Simulation summary

r2SCAN+rVV10 predicts that the reaction AlMe3 → AlMe2* + Me* (dissociative adsorption) on adsorbate-free monoclinic WO3(001) (1.08 nm² cell) has a zero-point correction to the transition-state energy (relative to the separated reactants) of 0.09 eV and a zero-point correction to the reaction energy (from the separated reactants to the product) of 0.11 eV.
ωB97M-V/SMD//B3LYP-D4 with no outer waters gives [Ce(CO3)(H2O)7]+ in water (capped square antiprismatic, doublet, ligand bound by 2 O; ligand, in any protonation state: carbonate) a lowest Wiberg bond order from Ce to the ligand's O of 0.42, a highest Wiberg bond order from Ce to the ligand's O of 0.45, a lowest Wiberg bond order from Ce to water of 0.25 and a highest Wiberg bond order from Ce to water of 0.28.